Calculated properties

orthorhombic BiInTi in Fddd by r2SCAN → bandgap calculated with spin–orbit coupling (SOC) 0.00 eV
monoclinic Au8Ca3Sb3 in C2/m by r2SCAN → bandgap calculated with spin–orbit coupling (SOC) 0.00 eV
tetragonal InHfRu2 in P4/mmm by r2SCAN → bandgap calculated with spin–orbit coupling (SOC) 0.00 eV
Mn6CoIr in Amm2 by r2SCAN → bandgap calculated with spin–orbit coupling (SOC) 0.00 eV
orthorhombic SnGa2Sc6 in Immm by r2SCAN → bandgap calculated with spin–orbit coupling (SOC) 0.00 eV
orthorhombic OsYB4 in Pbam by r2SCAN → bandgap calculated with spin–orbit coupling (SOC) 0.00 eV
CePd6Bi in P4/mmm by r2SCAN → bandgap calculated with spin–orbit coupling (SOC) 0.00 eV
tetragonal Pt6La2GeB in I4mm by r2SCAN → bandgap calculated with spin–orbit coupling (SOC) 0.00 eV
tetragonal Au3La2 in I4/mmm by r2SCAN → bandgap calculated with spin–orbit coupling (SOC) 0.00 eV
tetragonal Co4ZrHfB4 in P4/mmm by r2SCAN → bandgap calculated with spin–orbit coupling (SOC) 0.00 eV
orthorhombic Sn2InRh3Y3 in Amm2 by r2SCAN → bandgap calculated with spin–orbit coupling (SOC) 0.00 eV
orthorhombic In2ScS4 in Imma by HSE06 → bandgap calculated with spin–orbit coupling (SOC) 0.00 eV
monoclinic Y6SiTe3S2 in C2/m by HSE06 → bandgap calculated with spin–orbit coupling (SOC) 0.00 eV
Hf2Ta4Al3C3 in C2/c by r2SCAN → bandgap calculated with spin–orbit coupling (SOC) 0.00 eV
Nb12AlSn3 in Pmmm by r2SCAN → bandgap calculated with spin–orbit coupling (SOC) 0.00 eV
Pd8AuGe2 in Immm by r2SCAN → bandgap calculated with spin–orbit coupling (SOC) 0.00 eV